Computed values

Crystal  Symmetry  Theory  Result
SnTl₂Cl₅F  I4mm  r²SCAN+rVV10  volume per atom 26 A^3/atom
RuPd12Pt3  P4/mmm  r²SCAN  minimum Pd–Pd interatomic distance 2.74 Å; minimum ruthenium–palladium bond distance d_min 2.74 Å; minimum palladium–platinum bond distance d_min 2.76 Å
In₂CuIr  Amm2  r²SCAN  450 nm reflectance 52 %; 550 nm reflectance 55 %; 633 nm reflectance 59 %; 650 nm reflectance 60 %
PtSc₆As₂  P6̄2m  r²SCAN  arsenic 4p occupation number per atom 4.1; occupied As 4p band center relative to the Fermi level -3.70 eV
C₁₄H₁₄Mn₂N₂O₁₆P₂  P1̄  r²SCAN+rVV10  mean Mn spin moment together with the spin it induces in its surroundings 5 μ_B
Hf₅CN₄  I4/m  r²SCAN  incompressibility 274 GPa
Ni₇Cr  P4/mmm  r²SCAN  imaginary dielectric function ε2 (interband only) at 3 eV 12; imaginary dielectric function ε2 (interband only) at 5 eV 4.6
OsAcSi₂  P2₁/m  r²SCAN  total DOS at the Fermi energy calculated with SOC 0.40 per eV per atom
Sc5Ni9Si7  P-6  r²SCAN  CIELAB lightness L* 77; CIELAB a* 1; b* 3; C*ab 4
Ga₆ZnRh₅  Immm  r²SCAN  maximum ρλ over the transport axes 33.5 ×10⁻¹⁶ Ω m²
Al₂IrTa  P4/mmm  r²SCAN  D(EF) 0.23 per eV per atom
Th(AsO4)Cl  C2/m  r²SCAN  c-axis hole effective mass 0.61 mₑ
Ga₅Rh₃Mg₂  C2/c  r²SCAN  E_f -0.5 eV atom⁻¹
PdRh₂Mo  Pmmn  r²SCAN  minimum molybdenum–rhodium bond distance d_min 2.68 Å; minimum rhodium–palladium bond distance d_min 2.69 Å
Ti₂Y₂Ge₂C  I4/mmm  r²SCAN  average Bader volume of Y 16.7 Å³; average Bader volume of Ti 10.3 Å³; average Bader volume of Ge 31.4 Å³; average Bader volume of C 13.9 Å³
In₂Ag₂Cu  C2/c  r²SCAN  minimum Cu–Cu interatomic distance 2.66 Å; minimum copper–silver bond distance d_min 2.68 Å; minimum copper–indium bond distance d_min 2.76 Å